First-principles data

DFT-r2SCAN predicts that As substituting for Si at the coincidence interface of Si-terminated NiSi2(111) with N-terminated TiN(111) (one solute atom per 0.88 nm², matched at 7:12 surface cells, rotated by 10.9°, TiN strained by -2.8% and -2.8%) (remark: not checked against measurements; an idealized interface, with no sites tried inside the TiN) has a min E_seg vs. substitutional solute in bulk NiSi2 (E_seg < 0: segregation favored) of -0.55 eV. DFT-r2SCAN gives Cu substituting for Ni at the Σ5 (310)[001] symmetric tilt grain boundary in fluorite NiSi2 (substituting for Ni 0.9 Å from the boundary plane, one solute atom per 0.92 nm²) (remark: not checked against measurements) an energy change on moving the solute from a substitutional site in bulk NiSi2 to the segregation site of -0.54 eV. RPBE predicts that As substituting for Si at the metastable form of the coincidence interface of Si-terminated NiSi2(111) with O-terminated α-quartz SiO2(0001) (1 solute per 0.88 nm², 7:4 surface unit cell match, twist angle 19.1°, SiO2 strain 2.4% and 2.4%) (remark: not checked against measurements; an idealized interface, with no sites tried inside the SiO2; the partner has distorted; the clean interface may be only metastable) has a min E_seg vs. substitutional solute in bulk NiSi2 (E_seg < 0: segregation favored) of -1.03 eV.